Simulation summary

Calculations on the reaction Ru(hfac)2(CO)2* + H* → Ru(hfac)(CO)2* + Hhfac* on Ru(0001) (Hhfac: hexafluoroacetylacetone (enol), hfac: hexafluoroacetylacetonate) with optB88-vdW//rev-vdW-DF2 (remark: the same calculation in rev-vdW-DF2 missed its lab check; only an estimate, as no saddle converged) yield an E_act vs. separately adsorbed reactants of 1.91 eV.
Calculations on the reaction TiCpCl3* + H* → TiCpCl2* + HCl* on Al-terminated γ-TiAl(110) with RPBE//rev-vdW-DF2 (remark: may include the slab's own magnetism; probably too high; only an estimate, as no saddle converged) yield an E_act vs. separately adsorbed reactants of 1.13 eV.
Calculations on cyclo[CH2CH2CHCHCH2CHCHCH]* + O* → cyclo[CCH2CH2CHCHCH2CHCH]* + OH* on Rh(211) with RPBE//rev-vdW-DF2 yield an E_act vs. separately adsorbed reactants of 1.39 eV.
Calculations on CH3CH2C(O)CCHC* + O* -> CH3CHC(O)CCHC* + OH* on Mo (110) with r2SCAN+rVV10//rev-vdW-DF2 (remark: the same calculation in rev-vdW-DF2 missed its lab check) yield an E_act vs. separately adsorbed reactants of 1.42 eV.
With RPBE//rev-vdW-DF2, we obtain for CH2C(O)CHC(CH2)O* + O* -> CH2C(O)CHC(CH)O* + OH* on Co (0001) an E_act vs. separately adsorbed reactants of 1.54 eV.
With r2SCAN+rVV10//rev-vdW-DF2, we obtain for AlH2* + CuCl* → AlH2Cl* + Cu* on θ-CuAl2(001) (Al termination) (remark: the same calculation in rev-vdW-DF2 missed its lab check; the saddle is only one stage's, and another may be higher; a lower minimum lies just before the saddle; DFT didn't follow the whole path) an E_act vs. separately adsorbed reactants of 0.24 eV.
With optB88-vdW//rev-vdW-DF2, we obtain for the reaction Mo((CH3)3CN)2(N(CH3)2)2* + H* → Mo((CH3)3CN)2(N(CH3)2)* + HN(CH3)2* on Mo/N-terminated β-Mo2N(001) (remark: the same calculation in rev-vdW-DF2 missed its lab check; the program warned about an electronic state; the saddle is only one stage's, and another may be higher; DFT didn't follow the whole path) an E_act vs. separately adsorbed reactants of 1.69 eV.
With rev-vdW-DF2, we obtain for the surface step RuCl2(CO)3* + AlH2* → RuCl(CO)3* + AlH2Cl* on the aluminum-terminated (100) face of RuAl (remark: this method missed its lab check; only an estimate, as no saddle converged) an E_act vs. separately adsorbed reactants of 0.67 eV.